{"compound": "La2BC3", "space_group": "Amm2", "method": "SevenNet-0 (machine-learned potential)", "incompressibility [GPa]": 88}
{"compound": "stishovite (silica)", "system": "(001) surface, 5.4 Å film", "measured": "SiO2 (phase not stated): electron affinity 0.9 eV", "method": "PW91", "electron affinity [eV]": 3.76}
{"compound": "SnBiSbS4", "system": "2D slab", "method": "DFT-PBEsol", "remark": "doubtful", "electron affinity [eV]": 5.27}
{"compound": "Cd3Zn3S5Se", "space_group": "P3m1", "method": "DFT-PBEsol", "unit-cell parameter a [Å]": 3.977, "unit-cell edge length c [Å]": 19.68}
{"compound": "lanthanum chloride", "space_group": "P-3", "system": "substitutional S impurity at the Cl site (S(Cl)), 1 in 18", "method": "DFT-PBEsol", "total spin moment per cell [μB]": 1, "highest spin magnetic moment among all atomic sites [μB]": 0.467}
{"compound": "ordered PdGe0.5Si0.5(100)", "space_group": "Pmn21", "system": "7.0 Å film", "method": "DFT-PBEsol", "⟨d_NN⟩ [Å]": 2.406, "film thickness t from the outermost nuclear positions [Å]": 5.146, "shortest interatomic contact [Å]": 2.339}
{"compound": "ordered In0.8Al0.2As", "space_group": "R3m", "method": "PET-OMAD-S+D3(BJ) (machine-learned potential)", "E_f [eV/atom]": -0.16}
{"compound": "ordered GaSe0.75S0.25", "space_group": "P3m1", "system": "substitutional I impurity at the Se site (I(Se)) (site 1 of 3), 16.7% I", "method": "PBE+D3(BJ)", "average distance from the dopant site to its 3 nearest neighbors [Å]": 2.893, "atomic volume change ΔΩ/Ω_0 [%]": 1.611}
{"compound": "TiNiSi2", "space_group": "P4/mmm", "system": "neutral Ni vacancy, 32-atom cell, from the pure elements", "method": "DFT (r2SCAN)", "remark": "doubtful: it includes the strain energy of another functional's geometry", "E_f [eV]": 0.83}
{"compound": "BaCuP", "space_group": "P63/mmc", "method": "PET-OMat-S (machine-learned potential)", "V/N [Å³ per atom]": 23.7}
{"compound": "indium antimonide(110)", "system": "9.2 Å film", "measured": "ionisation energy 4.77 eV (single crystal, (110) face, 300 K, p-type, 5e14 cm-3, photoelectric emission)", "method": "DFT-PBEsol", "valence band maximum below the vacuum level [eV]": 4.58}
{"compound": "chalcostibite copper antimony disulfide(100)", "system": "9.0 Å film", "measured": "CuSbS2 (Pnma): electron affinity 3.43 eV (XPS)", "method": "DFT (r2SCAN)", "electron affinity [eV]": 4.72}